Q: What does harmonic transition-state theory on RPBE//rev-vdW-DF2 give for the reaction AlH2(iPr-amd)* → AlH2* + iPr-amd* on Al/Cu-terminated θ-CuAl2(101) (iPr-amd: N,N'-diisopropylacetamidinate) (remark: the reactant is unbound in this method, so this means little)?
A: The 200 °C forward rate constant, log10(k/s⁻¹) is 0.0, the 300 °C forward rate constant, log10(k/s⁻¹) is 2.1 and the 400 °C forward rate constant, log10(k/s⁻¹) is 3.6.

Task: estimate the harmonic transition-state theory on optB88-vdW//rev-vdW-DF2 result for CH2OH(ads) → CHOH(ads) + H(ads) on the Ir(100) surface (remark: the same calculation in rev-vdW-DF2 missed its lab check on barriers; the saddle is mainly another motion than the bond's breaking).
Answer: 200 °C forward rate constant, log10(k/s⁻¹) 10.3, 300 °C forward rate constant, log10(k/s⁻¹) 10.8, 400 °C forward rate constant, log10(k/s⁻¹) 11.2 and log10 of the reverse reaction rate per site in s⁻¹ at unit coverages and 300 °C 5.2